{"formula": "Hf3ZrO2", "sg": "C2/m", "xc": "MACE-MPA-0 (machine-learned potential)", "volume [Å^3/atom]": 15.5}
{"formula": "BaPbSn2O6", "sg": "P4/mmm", "xc": "GGA-PBEsol", "volume [Å^3/atom]": 13.8}